We ran RPBE//rev-vdW-DF2 on SiCl₄ adsorbed on Si-terminated MnP-type RhSi(011) (axes b < a < c) precovered with 20.2 Rh per nm² (1.58 nm² cell) (remark: the same calculation in rev-vdW-DF2 missed its lab check on clean surfaces; it binds differently on the clean surface) and found that its coverage-induced change in adsorption energy from the clean surface (positive if weaker) is 0.00 eV.
We ran r2SCAN+rVV10 with HSE06 band edges on W in an interstitial position in cristobalite-like GeSe₂ (space group I4̄2d) (remark: a lower state may be missing; spin-orbit coupling matters here, and is left out; less sure for a partly filled d or f shell) and found that its (2+/1+) charge transition level above the VBM is 0.95 eV, its (2+/1+) charge transition level below the CBM is 1.43 eV, its (1+/0) charge transition level above the VBM is 1.24 eV, its (1+/0) charge transition level below the CBM is 1.14 eV, its (2-/3-) charge transition level above the VBM is 1.95 eV and its (2-/3-) charge transition level below the CBM is 0.42 eV.
We ran r²SCAN on Si-site Al adjacent to a C monovacancy in 4H-SiC (4H polytype, charge -1, Cs symmetry) (remark: the ground state's spin is unsure) and found that its interatomic distance d_Al–C from the defect Al, averaged over 3 adjacent C atoms is 1.995 Å and its total spin magnetic moment is 0 μ_B.
We ran HISS on arsenic vacancy near the interface of (110)-oriented In₀.₅Ga₀.₅As with Al₂O₃ (3.1 Å into the In0.5Ga0.5As from interface 1, the upper (110) face of In0.5Ga0.5As against Al2O3, at a site bonded to 2 Ga + 2 In, Fermi level at the VBM of In0.5Ga0.5As, against grey As) (remark: one site in one model; not converged with the cell's size; not checked against measurements) and found that its defect formation energy E_f for q = +1 is 1.70 eV.